Calculated properties

Compound, System, Functional, Remark, Quadrupole coupling C_Q of ⁶⁷Zn [MHz]
low-density a-InGaZnO4 (ρ = 5.24 g/cm³), "Zn atom (bonded to 3 O; to 4 O without the defect; 2.62 Å from the defect) at an O vacancy holding two H (charge +2; as one H on metal and a hydroxyl; the missing O was bonded to 2 Ga and 2 Zn; nearest metals Ga at 1.8 Å, Ga at 1.9 Å, Zn at 2.6 Å, Zn at 3.4 Å and Zn at 3.6 Å)", LAK on r²SCAN geometries, such values missed their lab check; a learned potential made the glass; includes a lasting rearrangement of the glass, 54.5